formula  space group  system  functional  remark  formation enthalpy change ΔHf of the defect (q = +2, EF = E_VBM) at -1.5% hydrostatic volumetric strain [meV]  formation enthalpy change ΔHf of the defect (q = +2, EF = E_VBM) at +1.5% hydrostatic volumetric strain [meV]  strain-induced shift in formation energy under -2% in-plane biaxial strain on (001), q = +2, EF = E_VBM [meV]  strain-induced shift in formation energy under +2% in-plane biaxial strain on (001), q = +2, EF = E_VBM [meV]  change in defect formation energy at -1% strain under uniaxial stress along [100], charge state +2, Fermi level at the VBM [meV]  change in defect formation energy at +1% strain under uniaxial stress along [100], charge state +2, Fermi level at the VBM [meV]
β-Ga2O3  C2/m  Rh on Ga's site, in its lowest form at each charge  HSE  the supercell may bias an open shell's anisotropy; not checked against measurements  34  -35  31  134  -17  18